| Crystal | Space group | Method | Remark | Volume [Å³/atom] |
|---|---|---|---|---|
| ordered Ni3Zn0.5Cd0.5O7 | R3 | hybrid DFT (HSE06) | - | 10.8 |
| TaCoAl | P-62m | DFT (r2SCAN) | - | 14.0 |
| CaPt3Si | I4mm | HSE03 | - | 17.8 |
| MgZrSn | P4/nmm | DFT (PBEsol) | - | 21.7 |
| La2GaSi5 | Amm2 | hybrid DFT (HSE06) | - | 20.0 |
| Ta6Cu3Pd | Amm2 | DFT (PBEsol) | doubtful: it relaxed to a cell whose proportions differ from the given one's by over 8% | 15.5 |
| Na2MgCl2Br2 | Cmmm | DFT (r2SCAN) | - | 25.4 |
| Ba2ZnBiSb | Cmc21 | DFT (PBEsol) | - | 36.0 |
| Zr6AlN | R-3 | DFT (PBEsol) | - | 19.3 |
| RbLiZnS2 | I-4m2 | MACE-MPA-0 (machine-learned potential) | - | 22.7 |
| CaCu2O2 | I4_1/amd | DFT (PBEsol) | - | 12.9 |
| Sr2Ni3 | P-3m1 | WC | - | 23.7 |